DFT results

Within revTPSS, a platinum substitutional (Pt_Ag) in Ag (elemental silver) (C2/m, No. 12) (12.5% Pt doping) is found to have a mean density of states in a window of roughly ±0.4 eV centred on EF of 0.264 states/eV per atom.

Niobium-site antimony (Sb_Nb) in N4 Nb1 Ta1 Zr2 (Pmm2, No. 25) (1 out of 4) was studied in PBEsol, where its mean density of states in a window of roughly ±0.4 eV centred on EF equals 0.341 states/eV per atom.

Within PBE, a neutral O interstitial in Au (Fm-3m) (27-atom cell) (remark: doubtful) is found to have a mean density of states in a window of roughly ±0.4 eV centred on EF of 0.247 states/eV per atom.

Within PBE, indium-site mercury (Hg_In) (next to 1 As and 3 Sb) in CuPt-ordered InAs0.5Sb0.5 (R3m, No. 160) (1 out of 14) is found to have a mean density of states in a window of roughly ±0.4 eV centred on EF of 0.145 states/eV per atom.